First-principles data

Task: estimate the r2SCAN result for Hf3Se [R3m, no. 160].
Answer: atomic volume 21.3 Å³/atom

Task: estimate the r2SCAN result for V5O11 [P-1].
Answer: maximum on-site magnetic moment 1.34 Bohr magnetons, saturation magnetisation μ_0M_s 0.17 T and energy of the lowest non-ferromagnetic order relative to the ferromagnetic state 3 meV per magnetic atom

Task: estimate the r2SCAN+U+rVV10 result for manganese(III) arsenate [C2/c, no. 15].
Answer: ΔEf -1.67 eV atom⁻¹

Q: What does r2SCAN give for xenotime-type scandium arsenate?
A: The B0 is 162 GPa.

Q: What does r2SCAN give for Al3GaLa [I4mm, no. 107]?
A: The ΔEf is -0.47 eV atom⁻¹.

Task: estimate the r2SCAN result for palladium selenate [C2/c, no. 15].
Answer: density 4.50 g cm⁻³ and atomisation energy per atom 3.55 eV atom⁻¹

Q: What does PBEsol+DMFT at 600 K with a fixed double counting, paramagnetic give for LiMgPdSn-type CoFeMnSi (double counting: fixed, kelvin: 600)?
A: The charge gap of the paramagnetic DMFT solution is 0.0 eV, the maximum persistent local magnetic moment along one axis in the paramagnetic state (DMFT) is 3.0 Bohr magnetons and the maximum DMFT instantaneous local moment √⟨m_z²⟩ is 3.30 Bohr magnetons.

Q: What does r2SCAN+rVV10 give for SrGeTe3 [R-3, no. 148]?
A: The atomic volume is 34.9 Å³/atom.

Task: estimate the r2SCAN result for CuCsO [I4/mmm, no. 139].
Answer: density 4.80 g cm⁻³, formation energy ΔEcp relative to the most competing phases -55 meV/atom and atomisation energy per atom 3.54 eV atom⁻¹

Q: What does r2SCAN+U give for MnCa2O3 [Pmmn, no. 59]?
A: The maximum on-site magnetic moment is 4.27 Bohr magnetons, the saturation magnetisation μ_0M_s is 0.00 T and the energy of the lowest non-ferromagnetic order relative to the ferromagnetic state is -17 meV per magnetic atom.

Task: estimate the r2SCAN+U result for Fe3CoCs3O8 [P1, no. 1].
Answer: density 4.35 g cm⁻³ and formation energy ΔEcp relative to the most competing phases 16 meV/atom

Task: estimate the r2SCAN result for Rh2MgSe4 [Fd-3m, no. 227].
Answer: rigidity modulus 32 GPa and tensile modulus 85 GPa

Task: estimate the PBE result for SnAs2S5 [C2, no. 5].
Answer: atomic volume 38.7 Å³/atom

Task: estimate the r2SCAN result for Ti3NiSi8 [Amm2].
Answer: calculated VBM–CBM gap 0.00 eV

Task: estimate the r2SCAN result for VPdSi [Pnma].
Answer: ΔEf -0.58 eV atom⁻¹

Q: What does r2SCAN give for MnVB2 [Amm2, no. 38]?
A: The net magnetic moment μ is 0.53 μB per atom.